Relaxed structures from a DFT study of these cases:
- a Si dangling bond (backed by two Si and one O) with added H near the interface of Al-doped HfO2/SiO2 on Si(001)
- a Si dangling bond (backed by two Si and one O) near the interface of Al-doped HfO2/SiO2 on Si(001)

They can include metastable forms and reference structures, such as a clean host or a free molecule. Learned potentials proposed many of the starting structures, and made any amorphous part.

A periodic cell (Al4H5Hf30O130Si122, net moment 1 μB), relaxed in r2SCAN:
291
Lattice="10.8885 0 0 0 10.8885 0 1.0586 -0.7859 38.2747" pbc="T T T"
O 2.989 2.793 0.131
Si 9.409 9.196 0.278
Si 1.965 1.551 0.391
Si 9.966 4.248 0.456
Si 1.232 6.504 0.514
Si 7.265 6.92 0.539
Si 6.468 0.769 0.554
Si 4.112 3.849 0.644
Si 4.826 9.932 0.629
Si 0.237 2.605 1.661
Si 0.114 8.133 1.73
Si 8.329 10.775 1.686
Si 5.652 2.585 1.84
Si 2.886 5.429 1.825
Si 8.423 5.365 1.831
Si 5.705 8.123 1.815
Si 3.004 10.845 1.771
Si 9.732 1.268 3.025
Si 1.569 9.465 3.049
Si 1.552 3.975 3.131
Si 7.036 3.987 3.128
Si 4.292 6.776 3.132
Si 4.271 1.295 3.24
Si 9.729 6.768 3.194
Si 7.075 9.43 3.202
Si 0.212 -0.068 4.427
Si 5.671 -0.085 4.521
Si 8.407 2.631 4.46
Si 2.908 2.667 4.545
Si 0.214 5.362 4.486
Si 5.661 5.377 4.468
Si 2.918 8.123 4.471
Si 8.393 8.091 4.583
Si 7.035 1.293 5.843
Si 4.307 4.029 5.849
Si 9.734 4.012 5.849
Si 1.589 6.72 5.828
Si 1.542 1.282 5.859
Si 7.002 6.719 5.888
Si 4.289 9.451 5.865
Si 9.782 9.474 5.863
Si 2.942 -0.056 7.216
Si 8.396 -0.054 7.2
Si 0.204 2.665 7.219
Si 5.668 2.66 7.195
Si 2.956 5.386 7.198
Si 8.379 5.365 7.238
Si 0.242 8.081 7.199
Si 5.643 8.092 7.239
Si 4.313 1.306 8.578
Si 9.7 1.333 8.568
Si 1.597 4.025 8.555
Si 6.998 4.012 8.587
Si 4.287 6.724 8.595
Si 9.751 6.751 8.592
Si 1.62 9.418 8.554
Si 7.035 9.477 8.566
H 10.242 9.698 8.825
Si 10.969 -0.17 9.87
Si 5.681 -0.058 9.939
Si 2.925 2.649 9.931
Si 8.339 2.643 9.937
Si 5.636 5.358 9.949
Si 11.138 5.38 9.925
Si 2.933 8.079 9.947
Si 8.363 8.116 9.954
Si 1.551 1.229 11.232
Si 9.759 3.983 11.215
Si 4.287 3.996 11.324
Si 1.576 6.747 11.341
Si 6.984 6.752 11.286
Si 4.302 9.45 11.255
Si 7.027 1.281 11.363
Si 9.665 9.457 11.404
Si 8.43 5.376 12.521
Si 2.947 -0.085 12.595
Si 11.042 2.56 12.576
Si 5.656 2.649 12.702
Si 2.962 5.386 12.693
Si 5.587 8.099 12.667
Si 11.078 8.109 12.703
Si 8.327 -0.081 12.815
Si 1.541 3.946 13.862
Si 7.063 4.101 13.922
Si 4.282 1.251 14.026
Si 9.7 6.711 13.99
Si 1.6 9.469 14.001
Si 9.735 1.294 14.136
Si 4.299 6.724 14.144
Si 6.895 9.43 14.121
Si 2.73 2.493 15.242
Si 10.896 5.086 15.191
Si 6.244 5.872 15.227
Si 7.892 7.609 15.186
Si 0.593 0.216 15.343
Si 8.59 3.011 15.303
Si 3.037 8.271 15.43
Si 5.245 10.518 15.466
O 1.637 1.391 15.792
O 9.761 4.06 15.765
O 4.143 9.38 15.903
H 3.341 3.175 16.41
O 0.856 5.572 16.486
H 8.239 7.923 16.591
O 7.815 2.635 16.692
O 6.179 5.375 16.792
O 2.302 7.716 16.793
O 11.164 10.379 16.778
O 5.662 0.303 16.885
Si 1.211 6.751 17.517
O 9.74 1.378 17.848
O 10.729 7.53 17.875
Si 8.332 2.106 18.129
Si 10.534 0.02 18.159
O 4.079 5.086 18.241
Si 5.619 5.562 18.281
Si 5.995 0.132 18.465
O 7.249 1.111 18.742
O 6.468 9.508 18.747
O 9.545 9.75 18.689
O 5.702 7.083 18.796
O 1.772 6.088 18.883
O 8.261 7.555 18.981
Si 9.751 8.169 18.985
O 8.575 3.252 19.243
O 6.403 4.641 19.336
O 0.711 0.331 19.354
Si 2.995 5.177 19.427
Si 6.785 8.095 19.437
O 4.809 0.563 19.474
O 2.528 3.653 19.808
Si 7.607 4.085 20.23
O 10.424 8.01 20.444
O 3.64 5.857 20.749
O 8.55 5.286 20.818
Si 11.178 0.679 20.881
O 9.551 0.931 20.916
O 6.72 8.146 21.05
O 6.869 0.143 21.312
O 0.976 2.069 21.346
Si 2.284 3.032 21.28
O 6.932 3.23 21.449
Hf 4.906 0.685 21.452
Si 8.336 0.434 21.836
O 3.523 2.19 21.912
O 0.648 10.334 21.869
O 1.899 7.851 22.198
O 3.884 10.129 22.194
O 2.01 4.315 22.25
Si 9.087 5.685 22.279
Hf 10.857 8.513 22.261
Hf 2.995 6.293 22.544
Al 7.583 8.492 22.478
O 8.847 9.841 22.501
O 10.64 5.503 22.631
O 8.909 7.297 22.666
O 8.171 1.347 23.189
O 8.152 4.792 23.29
O 5.45 1.434 23.385
Hf 6.84 2.948 23.429
O 4.204 7.548 23.504
Al 0.839 4.445 23.639
Hf 2.895 9.297 23.636
O 6.934 8.948 24.057
O 0.782 8.743 24.249
O 5.089 3.771 24.343
O 1.952 5.72 24.327
Hf 3.784 2.054 24.448
O 1.955 3.065 24.543
O 2.617 0.301 24.579
O 10.361 3.767 24.634
Hf 8.469 -0.288 24.663
O 10.269 0.533 24.651
Hf 8.744 5.083 25.267
O 6.921 6.159 25.283
Hf 5.571 7.89 25.252
Hf 11.185 2.042 25.414
O 7.517 3.402 25.384
O 3.965 9.241 25.414
O 10.198 6.316 25.774
O 7.536 0.837 25.86
O 4.333 6.31 25.929
Hf 10.981 8.194 26.048
O 9.231 9.295 26.018
Hf 5.685 4.702 26.143
Hf 2.504 5.32 26.201
O 4.306 1.425 26.308
Hf 2.967 -0.201 26.669
O 1.545 1.433 26.852
O 3.86 3.968 26.869
O 1.502 6.857 27.038
O 6.326 8.506 27.031
O 1.417 9.361 27.123
Hf 8.049 2.23 27.186
O 10.053 2.243 27.157
O 0.971 4.311 27.166
O 8.662 4.651 27.346
O 6.244 3.223 27.578
O 6.12 5.846 27.896
O 9.931 7.671 27.869
Hf 10.386 5.671 28.01
Hf 8.644 9.262 28.027
O 3.833 9.069 28.207
O 7.92 0.359 28.329
Hf 4.386 2.417 28.283
O 3.124 0.747 28.54
Hf 0.934 2.616 28.482
Hf 5.595 7.667 28.724
Hf 2.03 8.016 28.686
O 3.581 6.598 28.992
O 10.171 9.981 29.05
O 2.728 3.334 29.17
Hf 7.077 4.699 29.201
O 7.952 2.819 29.422
O 7.598 8.253 29.364
O 5.415 0.937 29.474
O 10.793 4.09 29.476
O 11.634 6.596 29.61
O 5.19 3.887 29.812
O 8.892 5.765 29.772
Hf 3.883 -0.541 29.9
Hf 7.387 1.07 30.081
O 1.868 9.504 30.123
Hf 3.566 5.008 30.207
O 11.689 1.516 30.268
O 6.428 6.31 30.45
O 5.032 8.68 30.471
Hf 10.924 -0.409 30.736
Al 8.06 7.093 30.752
Hf 10.907 5.357 31.045
O 8.9 0.197 31.133
O 1.945 4.847 31.452
O 3.804 -0.048 31.789
O 6.544 0.319 31.831
O 4.017 6.147 31.792
Al 1.198 2.212 31.884
O 9.451 6.628 32.043
O 7.465 8.259 32.009
O 10.082 9.177 32.224
Hf 5.41 7.63 32.259
O 10.853 3.472 32.35
O 0.916 7.075 32.525
O 11.448 0.674 32.617
O 2.731 2.486 32.637
Si 5.13 0.023 32.67
Hf 7.961 10.035 32.748
Si 10.365 7.714 32.898
O 7.257 3.458 33.127
Hf 2.537 6.028 33.243
O 6.255 6.067 33.208
O 5.641 9.487 33.248
O 3.505 8.006 33.35
O 5.095 1.401 33.49
O 4.662 3.943 33.518
O 9.142 1.428 33.593
Si 3.917 2.502 33.712
Si 6.168 4.569 33.738
Si 10.674 0.951 34.024
Si 10.932 3.732 34.019
Si 8.274 2.735 34.195
O 1.041 4.936 34.205
O 10.094 7.991 34.492
O 11.392 2.269 34.639
O 9.397 3.868 34.552
O 7.598 -0.456 34.675
O 3.463 -0.429 34.659
Si 3.197 8.867 34.705
O 10.659 -0.339 34.973
O 3.467 5.868 34.994
O 1.615 8.633 34.977
O 3.488 2.129 35.245
O 6.591 4.591 35.284
O 7.47 2.068 35.416
Si 11.006 9.014 35.426
Si 7.062 0.539 35.837
Si 3.864 0.65 35.84
O 4.036 8.23 35.928
O 5.454 0.478 36.145
Si 3.901 6.651 36.318
Si 6.366 4.958 36.817
O 5.304 6.163 36.946
O 10.851 8.907 37.02
O 2.894 0.253 37.093
O 7.838 0.245 37.228
H 10.366 2.914 37.516
O 7.754 5.424 37.464
O 2.798 6.528 37.478
H 5.616 8.832 37.485
O 5.839 3.635 37.555
O 1.254 4.573 38.241
O 9.387 7.233 38.245

A periodic cell (Al4H5Hf30O130Si122, net moment 1 μB), relaxed in r2SCAN:
291
Lattice="10.8885 0 0 0 10.8885 0 1.0586 -0.7859 38.2747" pbc="T T T"
O 2.988 2.794 0.143
Si 9.409 9.194 0.286
Si 1.965 1.551 0.402
Si 9.965 4.242 0.465
Si 1.23 6.5 0.52
Si 6.471 0.767 0.561
Si 7.263 6.92 0.555
Si 4.83 9.931 0.637
Si 4.114 3.848 0.653
Si 0.234 2.602 1.674
Si 0.114 8.13 1.738
Si 8.329 10.772 1.697
Si 5.654 2.583 1.847
Si 2.886 5.428 1.831
Si 8.423 5.36 1.841
Si 5.707 8.128 1.833
Si 3.01 10.845 1.781
Si 9.729 1.259 3.041
Si 1.553 3.975 3.139
Si 7.035 3.983 3.138
Si 4.291 6.774 3.14
Si 1.577 9.456 3.051
Si 9.734 6.758 3.202
Si 7.078 9.435 3.221
Si 4.278 1.295 3.252
Si 0.227 -0.074 4.427
Si 5.671 -0.082 4.545
Si 8.402 2.628 4.473
Si 2.91 2.667 4.548
Si 0.218 5.359 4.5
Si 5.655 5.37 4.468
Si 2.917 8.119 4.479
Si 8.388 8.07 4.582
H 8.582 -0.108 5.489
Si 1.59 6.723 5.842
Si 9.794 9.447 5.846
Si 1.551 1.278 5.86
Si 6.998 1.335 5.871
Si 4.288 4.044 5.854
Si 9.733 4.007 5.856
Si 6.997 6.705 5.888
Si 4.276 9.454 5.875
Si 2.918 -0.071 7.232
Si 8.375 -0.053 7.196
Si 0.209 2.654 7.215
Si 5.622 2.691 7.212
Si 2.947 5.39 7.202
Si 8.371 5.352 7.236
Si 0.245 8.054 7.217
Si 5.626 8.075 7.227
Si 7.014 9.452 8.55
Si 4.292 1.305 8.58
Si 9.743 1.283 8.565
Si 1.596 4.021 8.557
Si 6.997 4.004 8.59
Si 4.279 6.72 8.6
Si 9.744 6.73 8.587
Si 1.56 9.434 8.578
Si 5.679 -0.053 9.925
Si 11.071 -0.105 9.926
Si 8.352 2.615 9.916
Si 2.931 2.66 9.942
Si 11.139 5.377 9.927
Si 2.916 8.089 9.936
Si 8.373 8.115 9.928
Si 5.649 5.367 9.951
Si 9.761 3.972 11.207
Si 4.297 9.454 11.244
Si 1.558 1.258 11.254
Si 7.033 1.278 11.35
Si 4.299 4.006 11.325
Si 1.582 6.747 11.337
Si 6.995 6.766 11.281
Si 9.7 9.472 11.341
Si 8.436 5.379 12.509
Si 2.958 -0.073 12.597
Si 11.057 2.583 12.594
Si 5.668 2.652 12.696
Si 2.974 5.393 12.691
Si 5.594 8.113 12.657
Si 11.083 8.117 12.681
Si 8.35 -0.083 12.78
Si 1.555 3.966 13.875
Si 7.072 4.108 13.916
Si 4.295 1.26 14.025
Si 9.708 6.717 13.975
Si 1.604 9.475 13.992
Si 9.74 1.295 14.128
Si 4.311 6.735 14.135
Si 6.913 9.439 14.104
Si 2.74 2.499 15.244
Si 10.905 5.101 15.19
Si 6.251 5.88 15.221
Si 7.902 7.615 15.172
Si 0.598 0.221 15.338
Si 8.597 3.016 15.296
Si 3.047 8.279 15.419
Si 5.262 10.526 15.458
O 9.772 4.064 15.749
O 1.644 1.394 15.783
O 4.158 9.387 15.886
H 3.35 3.169 16.42
O 0.848 5.589 16.496
H 8.255 7.931 16.575
O 7.824 2.65 16.69
O 6.183 5.388 16.787
O 2.314 7.725 16.784
O 11.17 10.389 16.777
O 5.675 0.305 16.881
Si 1.22 6.77 17.517
O 9.748 1.392 17.844
O 10.744 7.558 17.877
Si 8.339 2.119 18.127
Si 10.54 0.033 18.157
O 4.086 5.098 18.241
Si 5.627 5.572 18.278
Si 6.005 0.14 18.462
O 7.256 1.123 18.738
O 6.479 9.517 18.748
O 9.549 9.767 18.69
O 5.712 7.092 18.796
O 1.783 6.108 18.883
O 8.271 7.566 18.977
Si 9.759 8.186 18.986
O 8.582 3.262 19.244
O 6.41 4.649 19.332
O 0.716 0.344 19.354
Si 3.002 5.192 19.426
Si 6.796 8.103 19.437
O 4.817 0.569 19.471
O 2.53 3.669 19.806
Si 7.612 4.095 20.229
O 10.428 8.025 20.446
O 8.552 5.296 20.82
O 3.647 5.869 20.751
Si 11.184 0.691 20.881
O 9.557 0.941 20.919
O 6.732 8.153 21.05
O 6.876 0.154 21.311
O 0.98 2.082 21.344
Si 2.291 3.044 21.277
Hf 4.911 0.693 21.449
O 6.936 3.24 21.449
Si 8.342 0.444 21.838
O 3.53 2.198 21.902
O 0.654 10.347 21.87
O 1.904 7.861 22.2
O 3.891 10.137 22.196
O 2.021 4.323 22.253
Si 9.094 5.691 22.28
Hf 10.864 8.526 22.262
Hf 2.999 6.301 22.546
Al 7.592 8.498 22.48
O 8.853 9.85 22.503
O 10.646 5.504 22.628
O 8.918 7.304 22.669
O 8.175 1.355 23.192
O 8.158 4.799 23.292
O 5.453 1.443 23.385
Hf 6.844 2.956 23.429
O 4.209 7.555 23.507
Al 0.845 4.45 23.639
Hf 2.902 9.305 23.637
O 6.941 8.953 24.06
O 5.095 3.778 24.346
O 1.956 5.728 24.329
O 0.787 8.752 24.252
Hf 3.791 2.06 24.454
O 1.962 3.072 24.547
O 2.624 0.308 24.582
O 10.368 3.774 24.637
Hf 8.475 -0.282 24.666
O 10.274 0.541 24.654
Hf 8.749 5.088 25.27
O 6.927 6.164 25.286
Hf 5.576 7.895 25.254
Hf 11.191 2.049 25.418
O 7.522 3.406 25.385
O 3.971 9.247 25.417
O 10.203 6.322 25.777
O 7.541 0.841 25.863
O 4.338 6.315 25.932
O 9.237 9.301 26.021
Hf 5.69 4.707 26.147
Hf 10.987 8.198 26.05
Hf 2.508 5.323 26.202
O 4.312 1.429 26.312
Hf 2.973 -0.197 26.673
O 1.55 1.438 26.855
O 3.865 3.972 26.871
O 1.507 6.861 27.041
O 6.331 8.51 27.034
O 1.423 9.365 27.126
Hf 8.054 2.235 27.189
O 10.058 2.248 27.161
O 0.975 4.315 27.17
O 8.667 4.655 27.349
O 6.25 3.228 27.581
O 6.125 5.851 27.9
O 9.937 7.677 27.872
Hf 10.391 5.675 28.013
Hf 8.65 9.266 28.03
O 3.838 9.073 28.211
O 7.925 0.364 28.333
Hf 4.391 2.421 28.287
O 3.13 0.751 28.543
Hf 0.938 2.62 28.486
Hf 5.599 7.672 28.728
Hf 2.035 8.02 28.689
O 3.586 6.602 28.997
O 10.176 9.986 29.054
O 2.733 3.339 29.174
Hf 7.082 4.703 29.204
O 7.956 2.824 29.427
O 7.603 8.258 29.368
O 5.42 0.942 29.479
O 10.797 4.093 29.48
O 11.64 6.599 29.614
O 5.194 3.891 29.815
O 8.896 5.769 29.775
Hf 3.888 -0.537 29.904
Hf 7.392 1.074 30.085
O 1.873 9.508 30.126
Hf 3.57 5.012 30.21
O 11.694 1.52 30.273
O 6.432 6.314 30.455
O 5.036 8.683 30.476
Hf 10.929 -0.405 30.741
Al 8.065 7.097 30.756
Hf 10.912 5.36 31.049
O 8.904 0.2 31.138
O 1.949 4.849 31.457
O 3.808 -0.043 31.794
O 6.548 0.324 31.836
O 4.02 6.15 31.797
Al 1.202 2.214 31.891
O 9.455 6.631 32.046
O 7.469 8.262 32.014
O 10.087 9.18 32.229
Hf 5.414 7.632 32.264
O 10.857 3.475 32.355
O 0.921 7.078 32.53
O 11.451 0.676 32.623
O 2.733 2.488 32.647
Si 5.134 0.026 32.675
Hf 7.964 10.038 32.753
Si 10.369 7.717 32.902
O 7.259 3.461 33.137
Hf 2.54 6.03 33.248
O 6.257 6.068 33.214
O 5.645 9.49 33.251
O 3.509 8.008 33.358
O 5.098 1.402 33.498
O 4.665 3.944 33.529
O 9.145 1.429 33.6
Si 3.92 2.503 33.721
Si 6.171 4.572 33.748
Si 10.678 0.953 34.031
Si 10.935 3.734 34.025
Si 8.278 2.736 34.203
O 1.043 4.939 34.21
O 10.096 7.994 34.497
O 11.396 2.271 34.645
O 9.4 3.869 34.559
O 7.601 -0.454 34.681
O 3.467 -0.429 34.669
Si 3.199 8.867 34.714
O 10.663 -0.337 34.98
O 3.469 5.868 35
O 1.617 8.634 34.986
O 3.491 2.128 35.255
O 6.594 4.596 35.294
O 7.473 2.068 35.424
Si 11.008 9.015 35.433
Si 7.066 0.54 35.845
Si 3.867 0.649 35.85
O 4.037 8.228 35.937
O 5.458 0.478 36.155
Si 3.899 6.649 36.326
Si 6.364 4.957 36.827
O 5.3 6.159 36.958
O 10.85 8.905 37.027
O 2.898 0.252 37.105
O 7.842 0.244 37.236
H 10.364 2.908 37.525
O 7.749 5.425 37.481
O 2.792 6.524 37.483
H 5.619 8.827 37.495
O 5.839 3.631 37.561
O 1.253 4.567 38.249
O 9.386 7.231 38.256

A periodic cell (Al4H5Hf30O130Si122, charge +1), relaxed in r2SCAN:
291
Lattice="10.8885 0 0 0 10.8885 0 1.0586 -0.7859 38.2747" pbc="T T T"
O 2.978 2.79 0.155
Si 9.398 9.187 0.262
Si 1.953 1.545 0.374
Si 9.958 4.228 0.424
Si 6.451 0.758 0.537
Si 1.223 6.497 0.498
Si 7.248 6.904 0.521
Si 4.108 3.845 0.644
Si 4.807 9.92 0.607
Si 0.229 2.6 1.65
Si 0.099 8.122 1.718
Si 2.982 10.829 1.748
Si 8.31 10.762 1.672
Si 5.64 2.568 1.837
Si 8.406 5.332 1.798
Si 2.872 5.422 1.818
Si 5.68 8.107 1.792
Si 9.717 1.258 3.001
Si 1.554 9.454 3.037
Si 1.54 3.97 3.127
Si 7.026 3.972 3.119
Si 4.274 6.768 3.125
Si 4.24 1.282 3.217
Si 9.717 6.726 3.156
Si 7.05 9.414 3.175
Si 0.198 -0.065 4.409
Si 8.413 2.622 4.447
Si 2.894 2.656 4.537
Si 0.205 5.356 4.487
Si 5.646 5.361 4.453
Si 8.356 8.032 4.523
Si 2.9 8.118 4.465
Si 5.628 10.776 4.489
Si 6.975 1.311 5.785
Si 4.296 4.021 5.843
Si 1.571 6.73 5.835
Si 9.776 9.396 5.775
Si 1.539 1.266 5.857
Si 9.723 4.007 5.853
Si 6.983 6.697 5.877
Si 4.262 9.444 5.868
Si 8.165 10.588 6.971
Si 2.918 -0.069 7.231
Si 0.263 2.712 7.208
Si 5.65 2.653 7.206
Si 2.962 5.4 7.192
Si 8.369 5.358 7.233
Si 0.209 8.081 7.208
Si 5.61 8.062 7.223
H 9.188 0.594 7.779
Si 4.295 1.302 8.584
Si 7 4.005 8.582
Si 1.631 4.057 8.578
Si 4.275 6.722 8.611
Si 9.74 6.736 8.59
Si 1.554 9.443 8.573
Si 6.975 9.422 8.598
Si 9.956 1.509 8.815
Si 11.147 5.396 9.938
Si 2.91 8.098 9.943
Si 11.13 -0.114 10.009
Si 5.671 -0.045 9.951
Si 2.951 2.671 9.954
Si 8.327 2.67 9.993
Si 5.654 5.368 9.957
Si 8.381 8.113 9.951
Si 1.605 1.279 11.307
Si 4.311 4.015 11.343
Si 9.783 4.008 11.253
Si 6.999 6.766 11.298
Si 4.295 9.457 11.263
Si 7.031 1.273 11.386
Si 1.585 6.76 11.356
Si 9.696 9.477 11.374
Si 8.445 5.404 12.547
Si 2.986 -0.066 12.639
Si 11.07 2.593 12.624
Si 5.674 2.664 12.722
Si 2.98 5.404 12.706
Si 5.595 8.113 12.669
Si 11.09 8.126 12.707
Si 8.355 -0.077 12.815
Si 1.567 3.98 13.898
Si 7.082 4.117 13.936
Si 9.716 6.737 14.013
Si 1.613 9.485 14.014
Si 4.313 1.275 14.061
Si 6.91 9.439 14.119
Si 9.749 1.305 14.152
Si 4.314 6.742 14.153
Si 10.917 5.112 15.216
Si 6.252 5.884 15.241
Si 7.9 7.625 15.201
Si 2.751 2.515 15.274
Si 8.603 3.023 15.323
Si 0.607 0.229 15.363
Si 3.05 8.284 15.445
Si 5.272 10.533 15.485
O 1.651 1.408 15.791
O 9.78 4.073 15.759
O 4.162 9.396 15.892
H 3.357 3.186 16.448
O 0.873 5.591 16.509
H 8.242 7.956 16.601
O 7.828 2.651 16.704
O 6.173 5.378 16.792
O 2.317 7.731 16.801
O 11.183 10.389 16.788
O 5.692 0.312 16.894
Si 1.225 6.774 17.543
O 9.754 1.388 17.835
O 10.74 7.553 17.874
Si 8.35 2.115 18.145
Si 10.541 0.029 18.172
O 4.079 5.091 18.243
Si 5.62 5.563 18.291
Si 6.013 0.137 18.485
O 7.272 1.112 18.747
O 6.476 9.508 18.743
O 9.543 9.76 18.679
O 5.71 7.087 18.791
O 1.788 6.113 18.901
O 8.268 7.56 18.966
Si 9.755 8.181 18.991
O 8.592 3.263 19.25
O 6.414 4.635 19.326
O 0.715 0.335 19.363
Si 3.003 5.182 19.441
Si 6.794 8.096 19.439
O 4.818 0.574 19.472
O 2.519 3.662 19.805
Si 7.614 4.091 20.237
O 10.426 8.022 20.444
O 8.548 5.3 20.818
O 3.661 5.854 20.757
Si 11.18 0.682 20.894
O 9.552 0.929 20.913
O 6.731 8.144 21.048
O 6.871 0.146 21.305
O 0.973 2.077 21.348
Si 2.284 3.038 21.28
O 6.936 3.233 21.447
Hf 4.906 0.689 21.459
Si 8.336 0.436 21.836
O 3.524 2.193 21.897
O 0.651 10.337 21.877
O 1.902 7.852 22.195
O 3.886 10.128 22.19
O 2.014 4.32 22.25
Si 9.09 5.69 22.281
Hf 10.862 8.513 22.27
Al 7.587 8.494 22.482
O 8.848 9.844 22.5
O 10.644 5.509 22.624
Hf 3 6.296 22.551
O 8.914 7.302 22.669
O 8.169 1.35 23.187
O 8.154 4.795 23.288
O 5.447 1.438 23.384
Hf 6.841 2.952 23.43
O 4.208 7.552 23.506
Al 0.839 4.451 23.637
Hf 2.897 9.302 23.637
O 6.933 8.95 24.058
O 0.785 8.743 24.249
O 5.092 3.774 24.343
O 1.953 5.727 24.325
Hf 3.786 2.059 24.46
O 1.959 3.073 24.547
O 2.622 0.305 24.577
O 10.269 0.537 24.646
O 10.363 3.77 24.628
Hf 8.471 -0.286 24.663
Hf 8.744 5.085 25.267
O 6.922 6.161 25.283
Hf 5.572 7.891 25.253
Hf 11.184 2.046 25.41
O 7.518 3.402 25.382
O 3.966 9.242 25.415
O 10.201 6.314 25.77
O 7.535 0.838 25.858
O 4.333 6.311 25.931
Hf 10.981 8.192 26.049
O 9.232 9.295 26.014
Hf 5.686 4.705 26.144
Hf 2.504 5.316 26.198
O 4.309 1.422 26.313
Hf 2.966 -0.202 26.669
O 1.546 1.431 26.846
O 3.86 3.964 26.865
O 1.499 6.851 27.041
O 6.332 8.508 27.033
O 1.418 9.357 27.123
Hf 8.049 2.23 27.184
O 10.054 2.241 27.154
O 0.97 4.306 27.164
O 8.663 4.65 27.345
O 6.245 3.224 27.578
O 6.121 5.846 27.898
O 9.927 7.667 27.865
Hf 10.387 5.668 28.005
Hf 8.637 9.256 28.02
O 3.833 9.067 28.207
O 7.92 0.356 28.326
Hf 4.386 2.415 28.283
O 3.12 0.747 28.54
Hf 0.933 2.611 28.476
Hf 5.594 7.666 28.723
Hf 2.031 8.012 28.684
O 3.582 6.596 28.993
O 10.166 9.973 29.048
O 2.726 3.332 29.169
Hf 7.076 4.695 29.2
O 7.95 2.816 29.422
O 7.596 8.25 29.365
O 5.413 0.935 29.474
O 10.791 4.084 29.473
O 11.632 6.593 29.612
O 5.188 3.886 29.812
O 8.891 5.76 29.773
Hf 3.88 -0.542 29.896
Hf 7.386 1.065 30.076
O 1.866 9.501 30.122
Hf 3.562 5.003 30.202
O 11.683 1.509 30.264
O 6.426 6.308 30.454
O 5.031 8.678 30.472
Hf 10.923 -0.415 30.728
Al 8.059 7.089 30.748
Hf 10.901 5.351 31.037
O 8.897 0.191 31.134
O 1.94 4.843 31.455
O 3.8 -0.05 31.788
O 6.543 0.315 31.83
O 4.015 6.14 31.791
Al 1.193 2.205 31.877
O 9.448 6.622 32.043
O 7.464 8.255 32.008
Hf 5.409 7.623 32.249
O 10.079 9.174 32.229
O 10.85 3.464 32.352
O 0.916 7.074 32.531
O 11.447 0.668 32.617
O 2.725 2.475 32.634
Si 5.129 0.014 32.663
Hf 7.962 10.029 32.739
Si 10.361 7.709 32.895
O 7.256 3.45 33.125
Hf 2.53 6.018 33.233
O 6.256 6.061 33.207
O 5.633 9.479 33.246
O 3.499 7.994 33.351
O 5.09 1.385 33.499
O 4.659 3.932 33.503
O 9.139 1.418 33.596
Si 3.914 2.494 33.701
Si 6.162 4.561 33.723
Si 10.675 0.946 34.021
Si 10.931 3.725 34.017
Si 8.275 2.728 34.19
O 1.04 4.928 34.211
O 10.092 7.985 34.494
O 11.388 2.263 34.645
O 9.394 3.86 34.555
O 7.592 -0.464 34.675
O 3.456 -0.439 34.66
Si 3.196 8.856 34.701
O 10.661 -0.342 34.978
O 3.466 5.85 34.994
O 1.618 8.623 34.997
O 3.485 2.129 35.242
O 6.565 4.577 35.279
O 7.466 2.065 35.416
Si 11.004 9.01 35.417
Si 7.054 0.537 35.824
Si 3.862 0.648 35.823
O 4.039 8.22 35.927
O 5.447 0.475 36.156
Si 3.897 6.642 36.307
Si 6.351 4.947 36.804
O 5.288 6.147 36.964
O 10.839 8.9 37.018
O 2.888 0.259 37.085
O 7.828 0.243 37.225
O 7.745 5.416 37.447
H 10.376 2.885 37.481
O 2.791 6.529 37.476
H 5.591 8.822 37.466
O 5.845 3.626 37.566
O 1.243 4.565 38.237
O 9.374 7.222 38.256
